HSE06 gives O-site H in hafnon (HfSiO₄) (remark: this charge state isn't settled) a H–Hf nearest-neighbour bond length for charge -2 of 1.86 Å, an off-centre displacement of the H atom at charge -2 of 1.07 Å, a H–Si nearest-neighbour bond length for charge -3 of 1.77 Å and an off-centre displacement of the H atom at charge -3 of 1.08 Å.
r2SCAN+rVV10 predicts that S-site H in CdI2-type HfS₂ has a H–Hf nearest-neighbour bond length for charge +1 of 2.26 Å and an off-centre displacement of the H atom at charge +1 of 0.77 Å.
HSE06 predicts that interstitial H in ZrHfO₄ in Cmmm (remark: this charge state isn't settled) has a H–Hf nearest-neighbour bond length for charge -2 of 1.95 Å.